compound, symmetry, case, method, remark, result
GeP, -, "Si_{P} in a sheet, 1 of 18 replaced", DFT-LDA, -, ionization energy 5.5 eV
Mg3LaRh8, Cm, "neutral Mg_{Rh} (site 2 of 4), cell size N_atoms = 36", r²SCAN+SOC, -, DOS within ~0.4 eV of E_F 0.779 states/eV per atom
HfZr2Ga2(101) surface, P4/mbm, slab thickness = 11.5 Å, r²SCAN+rVV10, -, specific surface energy 2.3 J/m2
VMnRuZn, F-43m, -, r²SCAN+rVV10, doubtful, formation energy from the elements -0.2 eV per atom
ordered Ta0.4375Nb0.5625, Pm-3m, "neutral V_{Ta} (site 2 of 3), 32-atom host supercell, Nb-rich regime", optB86b-vdW, doubtful: it includes the strain energy of another functional's geometry, defect formation enthalpy ΔH_f 2.6 eV
LaFeSi2, P2_1/m, "neutral B_{i}, vs. pure elements, 32 atoms/cell", DFT-LDA, doubtful: it includes the strain energy of another functional's geometry, defect formation enthalpy ΔH_f 1.6 eV
ordered Ta0.125Nb0.875As0.125P0.875, P2, "neutral As_{Nb} (site 3 of 5), cell size N_atoms = 32", GGA-PBEsol, -, DOS within ~0.4 eV of E_F 0.353 states/eV per atom
La6TaO12, R-3, "neutral V_{La}, cell size N_atoms = 38", HSE, -, DOS within ~0.4 eV of E_F 0.679 states/eV per atom
Pt3Al, I4/mcm, -, HSE12s, -, DOS within ~0.4 eV of E_F 0.400 states/eV per atom
NaAg2AsO4(100) surface, I-42m, slab thickness = 7.4 Å, DFT-LDA, -, ionization energy 6.0 eV
ZrAg2In(110) surface, Fm-3m, slab thickness = 9.5 Å, GGA-PBEsol, -, work function Φ 4.5 eV
CrRhPtPd, P4mm, "Mn_{Cr}, 1 of 8 replaced", HSE, -, DOS within ~0.4 eV of E_F 0.505 states/eV per atom; spin polarisation near the Fermi level 1.85 %; total magnetic moment per cell 0.493 Bohr magnetons; maximum local spin moment 3.936 Bohr magnetons
Ti2Pt3S5Se5, Cm, "free-standing 2D crystal, thickness of 2 layers", r²SCAN+D3(BJ), doubtful, electron affinity (EA) 5.6 eV
Zr2Zn3, Fdd2, -, GGA-PBEsol, -, formation energy from the elements -0.3 eV per atom
LaYBC2, I4mm, "neutral La_{Y}, vs. pure elements, 25 atoms/cell", PET-OMAD-S (machine-learned potential), -, defect formation enthalpy ΔH_f 0.4 eV
NaSnBr3, Cmc2_1, "free-standing 2D crystal, thickness of 2 layers", DFT-LDA, -, electron affinity (EA) 4.4 eV
FePt2Ni6(001) surface, C2/m, slab thickness = 21.6 Å, r²SCAN, -, DOS within ~0.2 eV of E_F 0.893 states/eV per atom; spin polarisation near the Fermi level -66.95 %; maximum local spin moment 3.202 Bohr magnetons
BaNiZnGe2, F222, -, HSE, -, calculated band gap E_g 0.0 eV
Mg4IrPtSi2, P-6m2, "neutral Pt vacancy, 32-atom cell, from the pure elements", GGA-PBEsol, doubtful, defect formation enthalpy ΔH_f 4.2 eV
Ti3Ir2CuGaAl2, Amm2, -, DFT-LDA, -, DOS within ~0.4 eV of E_F 0.521 states/eV per atom
Fe3Si, P63/mmc, "(0001) surface, 4.1 Å film", vdW-DF-C09, doubtful: it includes the strain energy of another functional's geometry, specific surface energy 2.5 J/m2
ordered Ta0.25Nb0.75Pt2, Immm, -, r²SCAN+SOC, doubtful: it includes the strain energy of another functional's geometry, mixing energy relative to TaPt2 and NbPt2 in the I4/mmm structure 0.142 meV atom⁻¹
CoV2Se4, C2/m, -, r²SCAN, -, calculated density 6.727 g cm⁻³; avg. NN distance r_NN 2.415 angstrom; average nearest-neighbor distance around Co (CN = 6) 2.441 angstrom
Ni6Cu5Al, Immm, -, BLYP, doubtful: it includes the strain energy of another functional's geometry, formation energy from the elements -0.1 eV per atom